Calculated properties

## Mn₅Se₈ [P3̄m1]
r²SCAN results
density of electronic states at εF: 0.33 per eV per atom

## K₂Na₄Ge₂O₇ [P2₁]
r²SCAN results
atomic volume: 15.1 Å3/atom

## PrNdO2Cl2 [P4mm]
r2SCAN shifted to the HSE06 gap results
ordinary refractive index at 589 nm: 2.03
refractive index along the c axis at 589 nm: 1.99

## ThAgAsO [P4/nmm]
r²SCAN results
minimum Th–O interatomic distance: 2.42 angstrom
minimum Ag–As interatomic distance: 2.74 angstrom

## C7H8KNO3 [P21/c]
r2SCAN+rVV10 results
bulk elastic modulus: 16 GPa

## FeBrCl₂ [Imma]
r2SCAN + SOC results
MAE/V: 0.30 MJ/m³
magnetic anisotropy energy (MAE): 0.20 meV per magnetic atom

## Ba2CuGa [R3m]
r2SCAN+rVV10 results
remark: metallic, and in good metals electrons carry most of the heat
B/G ratio: 2.75
vl: 2.20 km/s
shear sound velocity: 1.09 km/s
average speed of sound: 1.22 km/s
θD: 109 K
minimum lattice thermal conductivity: 0.22 W/(m K)

## LuAg₅F₈ [I4̄]
r²SCAN results
avg. Bader charge (Ag): 0.76 e
avg. Bader charge (Lu): 2.35 e
avg. Bader charge (F): -0.77 e